First-principles data

Experimentally, LaZnPO (phase not stated) has an optical gap of 1.7 eV (direct allowed; weak absorption tail below 3 eV, assigned with bulk data and calculations, optical absorption).
Q: What does r2SCAN+D3(BJ) give for LaZnPO (space group R$\bar{3}$m)?
A: The calculated bandgap energy is 1.5 eV.